Simulation summary

Calculations on In2SiF8 [C2/m] with r2SCAN+rVV10 shifted to the HSE06 gap yield a direct optical absorption onset E_onset at 1 μm⁻¹ of 3.37 eV, a calculated absorption onset relative to the band gap of 0.15 eV, a direct optical absorption onset E_onset at 10 μm⁻¹ of 3.78 eV, an α_dir(589 nm) of 0.00 per μm and a photovoltaic efficiency limit of a 0.5 μm film from direct optical transitions of 1.7 %.

Calculations on PbUCl6 [P-31c] with r2SCAN+U shifted to the HSE06 gap yield a direct optical absorption onset E_onset at 1 μm⁻¹ of 3.15 eV, a calculated absorption onset relative to the band gap of 0.10 eV, a direct optical absorption onset E_onset at 10 μm⁻¹ of 5.16 eV, an α_dir(589 nm) of 0.00 per μm and a photovoltaic efficiency limit of a 0.5 μm film from direct optical transitions of 1.5 %.

Calculations on Na3Ag3CuF8 [C2/m] with r2SCAN shifted to the HSE06 gap yield a direct optical absorption onset E_onset at 1 μm⁻¹ of 3.54 eV, a calculated absorption onset relative to the band gap of 0.04 eV, a direct optical absorption onset E_onset at 10 μm⁻¹ of 6.84 eV, an α_dir(589 nm) of 0.00 per μm and a photovoltaic efficiency limit of a 0.5 μm film from direct optical transitions of 0.4 %.

Calculations on C4H12CuN2O4 [P21/c] with r2SCAN+rVV10 shifted to the HSE06 gap yield a direct optical absorption onset E_onset at 1 μm⁻¹ of 4.81 eV, a calculated absorption onset relative to the band gap of 0.89 eV, a direct optical absorption onset E_onset at 10 μm⁻¹ of 6.15 eV, an α_dir(589 nm) of 0.00 per μm and a photovoltaic efficiency limit of a 0.5 μm film from direct optical transitions of 0.0 %.

With r2SCAN+rVV10 shifted to the HSE06 gap, we obtain for K2LiAsS4 [Fddd] a direct optical absorption onset E_onset at 1 μm⁻¹ of 3.33 eV, a calculated absorption onset relative to the band gap of 0.30 eV, a direct optical absorption onset E_onset at 10 μm⁻¹ of 3.91 eV, an α_dir(589 nm) of 0.00 per μm and a photovoltaic efficiency limit of a 0.5 μm film from direct optical transitions of 2.1 %.

Calculations on Sr3TeSe2 [Immm] with r2SCAN+rVV10 shifted to the HSE06 gap yield a direct optical absorption onset E_onset at 1 μm⁻¹ of 3.20 eV, a calculated absorption onset relative to the band gap of 0.54 eV, a direct optical absorption onset E_onset at 10 μm⁻¹ of 3.58 eV, an α_dir(589 nm) of 0.00 per μm and a photovoltaic efficiency limit of a 0.5 μm film from direct optical transitions of 2.3 %.

With r2SCAN shifted to the HSE06 gap, we obtain for SrScCmO4 [Cmc21] a direct optical absorption onset E_onset at 1 μm⁻¹ of 5.09 eV, a calculated absorption onset relative to the band gap of 0.13 eV, a direct optical absorption onset E_onset at 10 μm⁻¹ of 5.32 eV, an α_dir(589 nm) of 0.00 per μm and a photovoltaic efficiency limit of a 0.5 μm film from direct optical transitions of 0.0 %.

With r2SCAN shifted to the HSE06 gap, we obtain for K3Hg2ZnF9 [P-3m1] a direct optical absorption onset E_onset at 1 μm⁻¹ of 5.12 eV, a calculated absorption onset relative to the band gap of 1.99 eV, a direct optical absorption onset E_onset at 10 μm⁻¹ of 5.71 eV, an α_dir(589 nm) of 0.00 per μm and a photovoltaic efficiency limit of a 0.5 μm film from direct optical transitions of 0.2 %.

With r2SCAN+U shifted to the HSE06 gap, we obtain for Na2GaMoF8 [Cmmm] a direct optical absorption onset E_onset at 1 μm⁻¹ of 7.00 eV, a calculated absorption onset relative to the band gap of 3.35 eV, a direct optical absorption onset E_onset at 10 μm⁻¹ of 7.73 eV, an α_dir(589 nm) of 0.00 per μm and a photovoltaic efficiency limit of a 0.5 μm film from direct optical transitions of 0.0 %.

Calculations on K2SnTe3O12 [R-3m] with r2SCAN shifted to the HSE06 gap yield a direct optical absorption onset E_onset at 1 μm⁻¹ of 3.81 eV, a calculated absorption onset relative to the band gap of 0.94 eV, a direct optical absorption onset E_onset at 10 μm⁻¹ of 4.68 eV, an α_dir(589 nm) of 0.00 per μm and a photovoltaic efficiency limit of a 0.5 μm film from direct optical transitions of 0.4 %.

Calculations on SrTcH9 [P63/mmc] with r2SCAN shifted to the HSE06 gap yield a direct optical absorption onset E_onset at 1 μm⁻¹ of 4.93 eV, a calculated absorption onset relative to the band gap of 0.64 eV, a direct optical absorption onset E_onset at 10 μm⁻¹ of 5.49 eV, an α_dir(589 nm) of 0.00 per μm and a photovoltaic efficiency limit of a 0.5 μm film from direct optical transitions of 0.0 %.

Calculations on C6H4Br2S [P21/c] with r2SCAN+rVV10 shifted to the HSE06 gap yield a direct optical absorption onset E_onset at 1 μm⁻¹ of 3.48 eV, a calculated absorption onset relative to the band gap of 0.06 eV, a direct optical absorption onset E_onset at 10 μm⁻¹ of 3.67 eV, an α_dir(589 nm) of 0.00 per μm and a photovoltaic efficiency limit of a 0.5 μm film from direct optical transitions of 1.3 %.

Calculations on C15H10N4O2 [P-1] with r2SCAN+rVV10 shifted to the HSE06 gap yield a direct optical absorption onset E_onset at 1 μm⁻¹ of 3.77 eV, a calculated absorption onset relative to the band gap of 0.01 eV, a direct optical absorption onset E_onset at 10 μm⁻¹ of 3.97 eV, an α_dir(589 nm) of 0.00 per μm and a photovoltaic efficiency limit of a 0.5 μm film from direct optical transitions of 0.3 %.

With r2SCAN+U shifted to the HSE06 gap, we obtain for Mn5(SO4)(OH)8 [P-1] a direct optical absorption onset E_onset at 1 μm⁻¹ of 4.67 eV, a calculated absorption onset relative to the band gap of 0.99 eV, a direct optical absorption onset E_onset at 10 μm⁻¹ of 5.95 eV, an α_dir(589 nm) of 0.00 per μm and a photovoltaic efficiency limit of a 0.5 μm film from direct optical transitions of 0.0 %.

With r2SCAN+rVV10 shifted to the HSE06 gap, we obtain for C6H14N8O2 [C2/c] a direct optical absorption onset E_onset at 1 μm⁻¹ of 6.60 eV, a calculated absorption onset relative to the band gap of 0.09 eV, a direct optical absorption onset E_onset at 10 μm⁻¹ of 6.69 eV, an α_dir(589 nm) of 0.00 per μm and a photovoltaic efficiency limit of a 0.5 μm film from direct optical transitions of 0.0 %.

With r2SCAN shifted to the HSE06 gap, we obtain for Cs2Al2O3F2 [C2/m] a direct optical absorption onset E_onset at 1 μm⁻¹ of 6.93 eV, a calculated absorption onset relative to the band gap of 0.94 eV, a direct optical absorption onset E_onset at 10 μm⁻¹ of 7.71 eV, an α_dir(589 nm) of 0.00 per μm and a photovoltaic efficiency limit of a 0.5 μm film from direct optical transitions of 0.0 %.

With r2SCAN shifted to the HSE06 gap, we obtain for Li2BrCl [P3m1] a direct optical absorption onset E_onset at 1 μm⁻¹ of 6.39 eV, a calculated absorption onset relative to the band gap of 0.04 eV, a direct optical absorption onset E_onset at 10 μm⁻¹ of 7.37 eV, an α_dir(589 nm) of 0.00 per μm and a photovoltaic efficiency limit of a 0.5 μm film from direct optical transitions of 0.0 %.

Calculations on Li6NiO4 [Pmmn] with r2SCAN+U shifted to the HSE06 gap yield a direct optical absorption onset E_onset at 1 μm⁻¹ of 4.60 eV, a calculated absorption onset relative to the band gap of 0.62 eV, a direct optical absorption onset E_onset at 10 μm⁻¹ of 4.98 eV, an α_dir(589 nm) of 0.00 per μm and a photovoltaic efficiency limit of a 0.5 μm film from direct optical transitions of 0.0 %.

Calculations on C10H10LiNO3 [C2] with r2SCAN+rVV10 shifted to the HSE06 gap yield a direct optical absorption onset E_onset at 1 μm⁻¹ of 2.98 eV, a calculated absorption onset relative to the band gap of 0.02 eV, a direct optical absorption onset E_onset at 10 μm⁻¹ of 3.01 eV, an α_dir(589 nm) of 0.00 per μm and a photovoltaic efficiency limit of a 0.5 μm film from direct optical transitions of 4.6 %.

With r2SCAN shifted to the HSE06 gap, we obtain for CsNaTcF6 [P-31c] a direct optical absorption onset E_onset at 1 μm⁻¹ of 5.98 eV, a calculated absorption onset relative to the band gap of 1.47 eV, a direct optical absorption onset E_onset at 10 μm⁻¹ of 7.71 eV, an α_dir(589 nm) of 0.00 per μm and a photovoltaic efficiency limit of a 0.5 μm film from direct optical transitions of 0.0 %.

With r2SCAN+rVV10 shifted to the HSE06 gap, we obtain for C15H12ClN5O [P21] a direct optical absorption onset E_onset at 1 μm⁻¹ of 3.89 eV, a calculated absorption onset relative to the band gap of 0.09 eV, a direct optical absorption onset E_onset at 10 μm⁻¹ of 3.99 eV, an α_dir(589 nm) of 0.00 per μm and a photovoltaic efficiency limit of a 0.5 μm film from direct optical transitions of 0.1 %.

Calculations on Cu2TiF8 [C2/m] with r2SCAN shifted to the HSE06 gap yield a direct optical absorption onset E_onset at 1 μm⁻¹ of 4.23 eV, a calculated absorption onset relative to the band gap of 0.13 eV, a direct optical absorption onset E_onset at 10 μm⁻¹ of 4.33 eV, an α_dir(589 nm) of 0.00 per μm and a photovoltaic efficiency limit of a 0.5 μm film from direct optical transitions of 0.0 %.

With r2SCAN+rVV10 shifted to the HSE06 gap, we obtain for AsSCl [P21/c] a direct optical absorption onset E_onset at 1 μm⁻¹ of 3.22 eV, a calculated absorption onset relative to the band gap of 0.25 eV, a direct optical absorption onset E_onset at 10 μm⁻¹ of 3.88 eV, an α_dir(589 nm) of 0.00 per μm and a photovoltaic efficiency limit of a 0.5 μm film from direct optical transitions of 2.5 %.

With r2SCAN+rVV10 shifted to the HSE06 gap, we obtain for C6H14N4S2 [P-1] a direct optical absorption onset E_onset at 1 μm⁻¹ of 5.60 eV, a calculated absorption onset relative to the band gap of 0.03 eV, a direct optical absorption onset E_onset at 10 μm⁻¹ of 5.82 eV, an α_dir(589 nm) of 0.00 per μm and a photovoltaic efficiency limit of a 0.5 μm film from direct optical transitions of 0.0 %.

Calculations on C13H13N3O2 [P21] with r2SCAN+rVV10 shifted to the HSE06 gap yield a direct optical absorption onset E_onset at 1 μm⁻¹ of 2.81 eV, a calculated absorption onset relative to the band gap of 0.00 eV, a direct optical absorption onset E_onset at 10 μm⁻¹ of 2.86 eV, an α_dir(589 nm) of 0.00 per μm and a photovoltaic efficiency limit of a 0.5 μm film from direct optical transitions of 6.8 %.

Calculations on C14H24CuN2O10S4 [P-1] with r2SCAN+rVV10 shifted to the HSE06 gap yield a direct optical absorption onset E_onset at 1 μm⁻¹ of 4.72 eV, a calculated absorption onset relative to the band gap of 0.77 eV, a direct optical absorption onset E_onset at 10 μm⁻¹ of 4.83 eV, an α_dir(589 nm) of 0.00 per μm and a photovoltaic efficiency limit of a 0.5 μm film from direct optical transitions of 0.0 %.

Calculations on KIn3O2F6 [P-3m1] with r2SCAN shifted to the HSE06 gap yield a direct optical absorption onset E_onset at 1 μm⁻¹ of 5.51 eV, a calculated absorption onset relative to the band gap of 0.63 eV, a direct optical absorption onset E_onset at 10 μm⁻¹ of 6.45 eV, an α_dir(589 nm) of 0.00 per μm and a photovoltaic efficiency limit of a 0.5 μm film from direct optical transitions of 0.0 %.

With r2SCAN shifted to the HSE06 gap, we obtain for CaMg3Si4O12 [C2] a direct optical absorption onset E_onset at 1 μm⁻¹ of 6.91 eV, a calculated absorption onset relative to the band gap of 0.18 eV, a direct optical absorption onset E_onset at 10 μm⁻¹ of 8.14 eV, an α_dir(589 nm) of 0.00 per μm and a photovoltaic efficiency limit of a 0.5 μm film from direct optical transitions of 0.0 %.

With r2SCAN+rVV10 shifted to the HSE06 gap, we obtain for C8H7BF4O2Si [P-1] a direct optical absorption onset E_onset at 1 μm⁻¹ of 4.64 eV, a calculated absorption onset relative to the band gap of 0.09 eV, a direct optical absorption onset E_onset at 10 μm⁻¹ of 5.01 eV, an α_dir(589 nm) of 0.00 per μm and a photovoltaic efficiency limit of a 0.5 μm film from direct optical transitions of 0.0 %.

Calculations on NaTlMnCl4 [P21/m] with r2SCAN+U+rVV10 shifted to the HSE06 gap yield a direct optical absorption onset E_onset at 1 μm⁻¹ of 5.08 eV, a calculated absorption onset relative to the band gap of 0.22 eV, a direct optical absorption onset E_onset at 10 μm⁻¹ of 5.40 eV, an α_dir(589 nm) of 0.00 per μm and a photovoltaic efficiency limit of a 0.5 μm film from direct optical transitions of 0.0 %.

With r2SCAN+U shifted to the HSE06 gap, we obtain for Na4CoTeO6 [P2/c] a direct optical absorption onset E_onset at 1 μm⁻¹ of 4.15 eV, a calculated absorption onset relative to the band gap of 0.78 eV, a direct optical absorption onset E_onset at 10 μm⁻¹ of 5.02 eV, an α_dir(589 nm) of 0.00 per μm and a photovoltaic efficiency limit of a 0.5 μm film from direct optical transitions of 0.2 %.

Calculations on CoReF6 [R-3] with r2SCAN+U shifted to the HSE06 gap yield a direct optical absorption onset E_onset at 1 μm⁻¹ of 4.46 eV, a calculated absorption onset relative to the band gap of 0.48 eV, a direct optical absorption onset E_onset at 10 μm⁻¹ of 4.49 eV, an α_dir(589 nm) of 0.00 per μm and a photovoltaic efficiency limit of a 0.5 μm film from direct optical transitions of 0.0 %.